LiGa2SnSb [P-4m2]
functional: r²SCAN
volume: 24 Å³/atom